{"compound": "LaCaAuAg", "space_group": "F-43m", "system": "on the lattice of SrCaAuAg", "method": "WC", "mean density of states in a window of roughly ±0.2 eV centred on EF [states/eV per atom]": 0.784, "mean Fermi velocity ⟨vF⟩ [10⁵ m/s]": 4.346}
{"compound": "PbSnSSe", "space_group": "P2/m", "system": "-1% strain applied along the [100] axis", "method": "DFT (PBEsol)", "remark": "without LO-TO splitting", "highest Γ-point phonon frequency [cm^-1]": 204}